First-principles data

r²SCAN+rVV10 predicts that tetragonal Fe₂Co₃Ni₃ (space group P4̄m2) (-2.4% equibiaxial strain in (001)) has a DOS within ~0.2 eV of E_F of 0.673 states/eV per atom, a spin polarization ratio near the Fermi energy of -58.80 % and a max. atomic spin moment m_s of 2.934 μB.